Simulation summary

Within harmonic transition-state theory on RPBE//rev-vdW-DF2, the reaction Ru(CH3)Cp(CO)2* → Ru(CH2)Cp(CO)2* + H* on Ru(0001) precovered with 10.1 O per nm² (1.59 nm² cell) (remark: any barrier to entering the layer is left out; may be too fast, as any rise to the separated fragments isn't counted) is found to have a log₁₀ of the reaction probability per gas-surface collision at 300 °C, without blocking by the layer of -21.1.